Simulation summary

| crystal | functional | remark | log10 k∞ (s⁻¹) at 200 °C | log10 k∞ (s⁻¹) at 300 °C | log10 k∞ (s⁻¹) at 400 °C |
|---|---|---|---|---|---|
| gas-phase reaction Ta(tBu)Cl4 → TaHCl4 + Me2C=CH2 | transition-state theory on ωB97M(2)//PBE0-D3(BJ) | not checked against measurements; the saddle lies below the separated products | 2.2 | 4.0 | 5.2 |
| gas-phase reaction BiH2Cl → BiH + HCl | transition-state theory on PBE0-D3(BJ)//ωB97M-V | not checked against measurements; the products need a change of spin | -1.7 | 1.0 | 2.9 |
| gas-phase reaction Pb(OiPr)4 → Pb(OH)(OiPr)3 + propene | transition-state theory on ωB97M(2)//ωB97M-V | not checked against measurements | -12.7 | -8.0 | -4.6 |
| gas-phase reaction Bi(NEt2)3 → BiH(NEt2)2 + EtN=CHMe | transition-state theory on r²SCAN-D4//PBE0-D3(BJ) | not checked against measurements | -8.1 | -4.3 | -1.6 |
| gas-phase reaction TeH(NiPr2) → Te + HNiPr2 | transition-state theory on CCSD(T)//PBE0-D3(BJ) | not checked against measurements; the products need a change of spin | -1.3 | 1.2 | 3.0 |
| the gas-phase reaction BH2(NiPr2) → BH + HNiPr2 | transition-state theory on r²SCAN-D4//PBE0-D3(BJ) | not checked against measurements; the saddle lies below the separated products; the program warned about an electronic state | -39.0 | -29.0 | -21.9 |
| gas-phase reaction PH2(OiPr) → PH + iPrOH | transition-state theory on CCSD(T)//PBE0-D3(BJ) | not checked against measurements; the products need a change of spin | -15.8 | -10.6 | -7.0 |
| gas-phase reaction Li(NEtMe) → LiH + MeN=CHMe | transition-state theory on ωB97M(2)//PBE0-D3(BJ) | not checked against measurements; the saddle lies below the separated products | 2.8 | 5.4 | 6.9 |